DFT results

Calculations on hexagonal cobalt nickel silicide (CoNiSi) [P6₃/mmc] with MACE-MPA-0 (machine-learned potential) yield a formation energy of -0.5 eV per atom.
Calculations on tetragonal intermetallic EuMgAl₃ [I4̄m2] with SevenNet-0 (machine-learned potential) yield an elastic constant C44 of 21.31 GPa, a Poisson's ratio (Hill average) of 0.348, a longitudinal speed of sound in a polycrystal of 4.248 km/s, a transverse speed of sound in a polycrystal of 2.050 km/s and an elastic Debye temperature of 242.7 K.